DFT results

amorphous ternary oxide containing gallium and zinc in a mole ratio of 2 to 1, O atom (bonded to 2 Ga and 1 Zn at 1.83 to 1.93 Å), no defects, quench #2
functional: r2SCAN with semicore states
remark: such values missed their lab check; a learned potential made the glass
¹⁷O NMR quadrupolar coupling parameter C_Q: 4.60 MHz

non-crystalline In–Ga–Zn oxide with [In]:[Ga]:[Zn] = 1:3:6, O atom (of a hydroxyl; neighbours Zn at 2.08 Å (which has 5 O), Zn at 2.15 Å (5 O), In at 2.32 Å (6 O); H at 0.966 Å; 0.97 Å from the defect) at interstitial H (charge +1; as a hydroxyl; nearest metals Zn at 2.5 Å, Zn at 2.5 Å, Zn at 2.5 Å, In at 2.6 Å and Zn at 3.1 Å), smeared by 1 eV, energy axis anchored to the peak position measured for ZnO
functional: r2SCAN with a full core hole
remark: not checked against measurements; a learned potential made the glass
absolute height of the 1st of 3 peaks in the oxygen K-edge absorption spectrum: 1.51 Mb
X-ray absorption cross-section σ at the 2nd of 3 O K-edge peaks: 0.67 Mb
σ_peak (O K-edge XAS, peak 3 of 3): 0.73 Mb

aqueous [YCl2(H2O)6]⁺ ion, trigonal dodecahedral, S = 0
functional: B3LYP-D4/C-PCM with no outer waters
internuclear distance between the most positively charged H and the O bonded to it: 0.970 Å
ZPE correction: 383.7 kJ/mol
Y coordination number: 8

reaction 3 Ir(acac)3(g) + 5/3 Si3H8(g) → Ir3Si5(s) + 9/2 CH3CHCH2(g) + 9 CH2CO(g) + 9/2 C2H4(g) + 9/2 CO2(g) + 20/3 H2(g), acac: acetylacetonate
functional: rev-vdW-DF2
remark: this method missed its lab check, putting depositions too far uphill
electronic reaction energy ΔEr: 9.10 eV
reaction free energy at 200 °C with each gas at 1 bar: -10.90 eV
reaction free energy at 300 °C with each gas at 1 bar: -14.62 eV
reaction free energy at 400 °C with each gas at 1 bar: -18.31 eV

Cl⁻ + CCl⁺ ion-pair channel of gas-phase CCl2 under electron impact
functional: CCSD(T)//ωB97X-D3(BJ)
remark: not checked against measurements
thermodynamic threshold (T = 0 K): 8.53 eV

aqueous [Ga(C4H5NO4)(H2O)3]⁺ ion, octahedral, singlet, ligand bound by 1 amine N and 2 carboxyl O; ligand, in any protonation state: iminodiacetate
functional: ωB97M-V/SMD//B3LYP-D4 with no outer waters
IAO net charge q(Ga): 1.33 e
intrinsic atomic orbital charge on the iminodiacetate ligand: -1.04 e
average intrinsic atomic orbital (IAO) charge per coordinated water molecule: 0.24 e
max q_IAO(H): 0.454 e

a-SiO2 slab with 4.1 surface OH per nm², reaction O-[C6H12BO2]* + MoCl5 → O-MoCl4* + [C6H12BO2]Cl at a full inhibitor layer of pinacolborane (bound by HBpin + H* → BC6H12O2* + H2; 2.8 per nm²), slab cell with a surface area of 1.45 nm²
functional: HSE06-D3(BJ)//r2SCAN+rVV10
remark: not checked against measurements; one patch of a glass that a learned potential made; the reference layer relaxed to a lower form; the slab has a lower form
transition-state energy referenced to the reactants at infinite separation: 1.49 eV
activation barrier from the adsorbed state: 2.24 eV
reaction energy from the separated reactants to the adsorbed products: 0.68 eV
ΔE_rxn (separated reactants → separated products): 0.37 eV

uncovered (0001) face of ruthenium, N atom (bonded to 2 N, and to Ru of the surface) of intact adsorbed benzotriazole, adsorbed at a surface density of 0.99 × 10¹⁴ per cm²
functional: RPBE ΔSCF on r2SCAN+rVV10 geometries
remark: not checked against measurements
core-level N 1s binding-energy shift (relative to N bonded to 2 N in gaseous benzotriazole, after adding the adsorbate-free surface's work function): -1.91 eV

clean TiSi2(001) with the C54 structure, reaction Hf(NMe2)4 → Hf(NMe2)3* + NMe2* (Hf(NMe2)4 = tetrakis(dimethylamido)hafnium) at a full inhibitor layer of butanethiol (bound by BuSH → C4H9S* + H*; 5.1 per nm²), 1.57 nm² periodic slab, gas held at 10 Pa
functional: transition-state theory on rev-vdW-DF2//r2SCAN+rVV10
remark: not checked against measurements; a surface atom is drawn up, over an unknown barrier; from a constrained structure, not a true saddle; includes a rearrangement of the surface; other bonds change too; the final products' energy is unknown; the inhibitors move aside, over an unknown barrier; the slab has a lower form; with estimated vibrations
base-10 logarithm of the per-site net rate in s⁻¹ at 150 °C, assuming no competing reactions: -46.8
base-10 logarithm of the per-site net rate in s⁻¹ at 250 °C, assuming no competing reactions: -39.3
base-10 logarithm of the per-site net rate in s⁻¹ at 350 °C, assuming no competing reactions: -34.1

gas-phase electron-impact dissociative ionization e + GeH3Cl → GeH2Cl⁺ + H + 2e
functional: r2SCAN-D4//ωB97X-D3(BJ)
remark: not checked against measurements
thermodynamic threshold (T = 0 K): 11.49 eV

amorphous HfO2 surface with OH at an areal density of 6.7 nm⁻², Cl atom (in C3H7Cl2Si; bonded to Si; one of 2 alike) of reacted Si(nPr)Cl3 (split into C3H7Cl2Si (on O) and Cl (on Hf)), adsorbed at a surface density of 0.84 × 10¹⁴ per cm²
functional: PBEsol ΔSCF on r2SCAN+rVV10 geometries
remark: its lab check passed, but had no case like this; one small patch, and a learned potential made the glass; other products may be lower
BE(Cl 2p3/2) relative to E_vac of the surface prior to adsorption (single-line experimental calibration): 204.56 eV

amorphous ternary oxide containing indium and zinc in a mole ratio of 1 to 1, O atom (bonded to 3 In and 1 Zn; 3.27 Å from the defect) at an O vacancy (charge 0; the missing O was bonded to 1 In and 3 Zn; nearest metals In at 1.5 Å, Zn at 1.7 Å, Zn at 2.4 Å, Zn at 2.4 Å and In at 3.4 Å)
functional: r²SCAN
remark: not checked against measurements; a learned potential made the glass; with the core hole its sign may differ
initial-state O 1s core-level shift (CLS) from the mean O binding energy in the defect-free film: -0.12 eV
O 1s binding energy shift in the initial-state approximation, relative to the same atom without the defect: -0.05 eV

OH- and NH-terminated β-Si3N4(0001) (6.0 OH/nm², 6.0 NH/nm²), reaction O-H* + Hf(NMe2)4 → O-Hf(NMe2)3* + HNMe2 (Hf(NMe2)4 = tetrakis(dimethylamido)hafnium) at a full inhibitor layer of (dimethylamino)trimethylsilane (bound by SiMe3(NMe2) + H* → SiC3H9* + C2H7N; 2.0 per nm²), 1.50 nm² periodic slab, gas held at 10 Pa
functional: transition-state theory on r2SCAN+rVV10
remark: not checked against measurements; from a constrained structure, not a true saddle; the slab has a lower form; with estimated vibrations
base-10 logarithm of the per-site net rate in s⁻¹ at 150 °C, assuming no competing reactions: -10.5
base-10 logarithm of the per-site net rate in s⁻¹ at 250 °C, assuming no competing reactions: -9.0
base-10 logarithm of the per-site net rate in s⁻¹ at 350 °C, assuming no competing reactions: -8.0

hydrogenated amorphous silicon carbonitride (SiCN:H) with 39% H (modelled as Si36N22C28H54), reaction Si-H + NH3 → Si-NH2 + H2 of one molecule with one Si-H bond, mean over 3 typical bonds
functional: r2SCAN+rVV10
remark: barely checked against measurements; the glass is a bond-switching model; probably about 0.2 eV too low, to judge by coupled cluster on molecules; at some sites it includes a lasting rearrangement of the glass
energy of the transition state with respect to the separated reactants (free molecule and glass): 1.71 eV

gaseous dichlorodioxotungsten (WO2Cl2), O atom (bonded to W; one of 2 alike), isolated-molecule calculation
functional: r2SCAN ΔSCF on r2SCAN+rVV10 geometries
remark: its lab check passed, but lacked some of these elements
O 1s XPS binding energy on the vacuum scale with single-line experimental calibration: 538.13 eV
oxygen 1s core-electron binding energy shift (ΔCEBE) from O bonded to 2 H in gaseous H2O: -1.77 eV
initial-state component of the O 1s binding energy shift with respect to O coordinated by 2 H atoms in gaseous H2O: 1.22 eV
O 1s BE shift due to final-state effects, referenced to O with 2 bonded H neighbors in H2O vapor: -2.99 eV

m-phase HfO2 (P21/c) containing scandium at 6.25% and niobium at 6.25% of all cations, 0 GPa, Hf28Sc2Nb2O64 quasirandom supercell, single configuration
functional: HSE
remark: not checked against measurements
theoretical Eg (counting any defect levels): 4.64 eV